How well do first-principles methods describe SrCu3Mn4O12 (Im-3)?

Lattice constant a: calculated: PBE+U 7.448 Å | lab: 7.336 Å (CaCu3Mn4O12 type)